Simulation summary

compound, symmetry, system, functional, surface formation energy [J/m²]
HfTiCu, I4mm, "(110) surface, 4.3 Å film", r2SCAN, 2.02